Computed values

1. In3AsP2 [P4mm]: PET-OMat-S (machine-learned potential) volume per atom 23 Å³/atom
2. HfZrO4 [P2_1/m]: PBE a-axis lattice constant 5.247 Å, length of lattice vector b 3.609 Å, length of lattice vector c 7.216 Å, mass per unit volume 8.111 g/cm3, average nearest-neighbour interatomic distance 2.074 Å, ∠(a, c) of the conventional cell 90.04 °
3. Na2CaOF2 [P4/mmm], lithium incorporated on the sodium sublattice (LiNa), 1 in 8: r²SCAN calculated largest spacing between adjacent energy levels near the Fermi level 2.556 eV, calculated energy separation between the highest filled and lowest empty states 2.556 eV
4. Hf3TiSi2C6 [P31m]: LDA volume per atom 13 Å³/atom
5. Co3Ni2Si10 [C2/m]: LDA volume per atom 12 Å³/atom
6. AlIn2Ga3N6 [C2/m]: PBE calculated band gap Eg 0.7 eV
7. ScBiO2Te [I4mm], lead incorporated on the bismuth sublattice (PbBi), 1 in 5: PET-OMat-S (machine-learned potential) substitutional energy -0.2 eV
8. MnRuP2 [P21/m]: PET-OMat-S (machine-learned potential) volume per atom 12 Å³/atom
9. BeSnAs2 [R3m]: MACE-MPA-0+D3(BJ) (machine-learned potential) elastic stiffness constant C44 24.04 GPa, Poisson's ratio (Hill) 0.310, vL (polycrystal) 4.624 km/s, polycrystalline shear wave velocity 2.425 km/s, Debye temperature ΘD from the average sound velocity 287.7 K
10. TaWMo2P4 [Pmm2]: WC density of states within about 0.4 eV of the Fermi energy 0.379 states/eV per atom
11. c-boron monophosphide, substitutional Zn impurity at the B site, 1/27 substitution: r²SCAN calculated largest spacing between adjacent energy levels near the Fermi level 1.067 eV, calculated energy separation between the highest filled and lowest empty states 0.000 eV [experiment: undoped BP (adamantine, F-43m): band gap 2.0 eV (300 K)]
12. GeSi2N4 [Pm], neutral nitrogen vacancy (VN) (site 4 of 8), 28-atom cell, from the pure elements: PBE energy of formation 4.3 eV
13. BiSb3Te6 [Cm], (010) surface, 8.5 Å film: PBEsol VBM depth below vacuum 4.8 eV
14. CrMoCN [Pmm2], neutral Mo-on-Cr antisite, 32-atom cell: PBE average displacement of first-nearest-neighbor atoms away from the defect site 0.038 Å, maximum atomic displacement in the host lattice 0.040 Å
15. In3AlN4 [P3m1]: PET-OMat-S (machine-learned potential) volume per atom 15 Å³/atom
16. TaTe2 [P63mc], sheet, 2 layers: PBE+D3(BJ) average nearest-neighbour interatomic distance 2.789 Å, thickness t measured between outermost atomic centres 10.32 Å, average interlayer spacing 6.624 Å
17. Cd2HgS2Te [P3m1]: PBEsol (remark: without LO-TO splitting) ω_max(Γ) 282 1/cm
18. (0001) hexagonal Na3Bi surface [P6_3/mmc], 14.4 Å film: PBEsol E_surf 0.3 J m⁻²
19. baddeleyite (ZrO2), (0 0 1) surface plane, 5.2 Å film: PBE VBM depth below vacuum 7.0 eV
20. (0 0 1) SnTe2 surface [Pa-3], 14.9 Å film: PBEsol VBM depth below vacuum 4.2 eV
21. (0001) Ti3Se4 surface [P6_3/m], 3.6 Å film: PBE density of states within about 0.2 eV of the Fermi energy 0.870 states/eV per atom
22. In2GaAlN4 [P3m1], (11-20) surface, 8.4 Å film: HSE06@PBE calculated direct gap Eg,dir 1.771 eV
23. tetragonal WSi2 [I4/mmm], titanium incorporated on the tungsten sublattice (TiW), under +2% of biaxial strain in the (001) plane, 1 in 9: PBE density of states within about 0.4 eV of the Fermi energy 0.213 states/eV per atom
24. Na2NBr [P-6m2], neutral helium at an interstitial site (He_i), 32-atom cell: AM05 density of states within about 0.4 eV of the Fermi energy 0.314 states/eV per atom